Calculated properties

r²SCAN+rVV10 predicts that a surface O atom (bonded to 3 Al; accepting an H bond from N; 2.4 Å below the adsorbate-free surface's top heavy atom) beside reacted NH3 (turned into NH4 (with H from the slab, with no bond to the surface)) on hydroxylated α-Al2O3(0001) (5.1 terminal OH/nm², 5.1 bridging OH/nm²) (coverage 0.73 per nm²) (remark: other products may be lower) has a length of the shortest oxygen–aluminum bond of 1.75 angstrom, a max. O-Al bond distance of 1.88 angstrom and a H···A contact length of the accepted hydrogen bond (D = N) of 2.26 angstrom.